Calculated properties

Formula  Space group  Method  Maximum local magnetic moment [Bohr magnetons]  μ_0M_s [T]  Fermi-level spin polarization magnitude [%]  E(lowest non-FM order) − E(FM) [meV per magnetic atom]
MgNiFeSnSe4  P21/m  r2SCAN+rVV10  3.27  0.00  0.00  -143